DFT results

(100)-oriented WMoIrAg surface [Pmma, no. 51], film 8.9 angstroms in thickness | r²SCAN+SOC (remark: doubtful: it includes the strain energy of another functional's geometry) | γ_surf 2.17 J/m2
(100)-oriented Sc₅Co surface [C2/m, no. 12], film 10.1 angstroms in thickness | PBEsol | γ_surf 1.18 J/m2
(101)-oriented Co₂ZnAl₃ surface [P4/mmm, no. 123], film 10.9 angstroms in thickness | r²SCAN+rVV10 | γ_surf 2.27 J/m2
(010)-oriented BaCaCdPAs surface [Cmc2₁, no. 36], film 8.6 angstroms in thickness | vdW-DF (remark: doubtful: it includes the strain energy of another functional's geometry) | γ_surf 0.81 J/m2
(110)-oriented Heusler TbPd₂Sn surface, film 9.5 angstroms in thickness | HSE06 (remark: doubtful: it includes the strain energy of another functional's geometry) | γ_surf 0.94 J/m2
W2Mo5 [I4/mmm], (101) surface, 9.3 Å film | rVV10 (remark: doubtful: it includes the strain energy of another functional's geometry) | γ_surf 3.72 J/m2
(110)-oriented PaO₂ surface [Fm3̄m, no. 225], film 7.6 angstroms in thickness | PBEsol | γ_surf 1.45 J/m2
(010)-oriented Nb₃WMo₂ surface [Cm, no. 8], film 8.0 angstroms in thickness | HSE06 (remark: doubtful: it includes the strain energy of another functional's geometry) | γ_surf 3.38 J/m2
(110)-oriented ZrRhCuIn surface [F4̄3m, no. 216], film 6.8 angstroms in thickness | HSE06 (remark: doubtful: it includes the strain energy of another functional's geometry) | γ_surf 1.54 J/m2
(110)-oriented PtCu₂Al surface [F4̄3m, no. 216], film 8.4 angstroms in thickness | PBEsol | γ_surf 1.60 J/m2
Zr3Ti2N5 [I4/mmm], (110) surface, 8.9 Å film | r2SCAN | γ_surf 1.46 J/m2
(001)-oriented Ru₃Rh₂CoAl₆ surface [Immm, no. 71], film 6.3 angstroms in thickness | HSE06 (remark: doubtful: it includes the strain energy of another functional's geometry) | γ_surf 2.42 J/m2
(001)-oriented YSeO₃F surface [P2₁/c, no. 14], film 10.6 angstroms in thickness | vdW-DF3-opt2 (remark: doubtful: it includes the strain energy of another functional's geometry) | γ_surf 0.70 J/m2
(112̄0)-oriented K₄ZnSb₂ surface [R3̄m, no. 166], film 5.9 angstroms in thickness | r2SCAN | γ_surf 0.23 J/m2
(101̄0)-oriented IrNi surface [R3̄m, no. 166], film 4.6 angstroms in thickness | r²SCAN+rVV10 (remark: doubtful: it includes the strain energy of another functional's geometry) | γ_surf 3.13 J/m2
(001)-oriented clinopyroxene MnGeO₃ surface, film 7.7 angstroms in thickness | r2SCAN (remark: not the ground state) | γ_surf 1.25 J/m2